First-principles data

crystal  symmetry  system  method  remark  result
the bcc Mo(110) / 7.1 C atoms per nm² / bcc Mo(110) junction  -  listed from the bottom up, close-packed rows parallel  LAK + Landauer transport  the same calculation in r2SCAN missed its lab check on sharp joins of pure metals; an idealized interface  RA 0.886 fΩ m²; mean electron reflectance 49.7 %; conductance per area from the Landauer formula 0.5614 ×10¹⁵ S/m²
wurtzite ZnO  P63mc  interstitial Sn, in the lowest form on its migration path  r2SCAN meta-GGA  a rival form or path lies close; not checked against measurements  relaxation volume of the defect with charge +2, electron chemical potential at the VBM 28.8 Å³; relaxation volume for q = +2, EF at the CBM 32.1 Å³
Ru deposition on the (0001) face of Ru via thermal ALD half-cycles of Ru(acac)3 and NH3  -  doses: 10 Pa for 2 s then 100 Pa for 10 s, with 5 s purges, acac: acetylacetonate  a mean-field microkinetic model on optB88-vdW//rev-vdW-DF2 (worse than guessing on published processes)  this model missed its lab check; the model has no sink for the precursor's carbon, so any that stays limits growth; no growth of Ru, with solid C favoured; that may be false, as this functional puts deposition too far uphill  net Ru gain per ALD cycle at a substrate temperature of 100 °C 0.00 atoms/nm²; net Ru gain per ALD cycle at a substrate temperature of 200 °C 0.00 atoms/nm²; net Ru gain per ALD cycle at a substrate temperature of 300 °C 0.036 atoms/nm²
β-Si3N4(0001) with 6.0 NH2 and 6.0 NH per nm², after adsorbing 4.0 HF per nm²  -  1.50 nm² cell  HSE06//r2SCAN+rVV10  -  E_VBM − E_vac for the upper half of the slab -5.62 eV; lowest empty level of the top half of the slab, measured from vacuum -0.69 eV
gas-phase reaction HfCp2Cl2 + cyclo[NHSiH2NHSiH2] → Hf(cyclo[NSiH2NHSiH2])Cp2Cl + HCl  -  second reactant: a molecular model of a silazane ring of two Si; surface modeled: silicon nitride  r2SCAN-D4//ωB97X-D3(BJ)  not checked against measurements; the saddle lies below the separated products; a structure keeps a stray imaginary mode  Δ‡H at 298 K (singlet PES, referenced to separated reactants) 24.4 kJ/mol
adlayer of Cp on Si-terminated tetragonal MoSi2(112)  -  lateral cell area: 1.65 nm²  optB88-vdW//rev-vdW-DF2  not checked against measurements; the surface itself rearranges  mean reaction energy per adsorbate for forming the adlayer from CH4(g) and H2(g), at 5.4 nm⁻² 5.68 eV
NiAl  Pm-3m  Pt on Ni's site  PBEsol + defect scattering theory  not checked against measurements; spin-orbit coupling would change it  dρ_0/dc (c → 0) 0.881 μΩ cm per at.%
Br-substituted m-HfO2(-111), initially bare, with 3.1 O per nm² removed and 2 Br added for each  -  reaction O(surface) + Br2(g) → 2 Br(surface) + 1/2 O2(g), A = 1.31 nm² per surface cell  RPBE//r2SCAN+rVV10  not checked against measurements  average reaction energy from zero to this coverage 0.74 eV